Calculated properties

zinc-blende GeSi, start: r²SCAN, carriers: holes | G₀W₀@r²SCAN, with spin-orbit coupling where it matters, averaged at 300 K, over all directions | average hole effective mass (G0W0): 0.32 mₑ